{"formula": "gaseous c-C4F8O", "case": "name: octafluorotetrahydrofuran", "xc": "ωB97M-V//ωB97X-D3(BJ)", "remark": "probably too low, as the hole spreads too widely", "ionisation energy (vertical) [eV]": 12.70}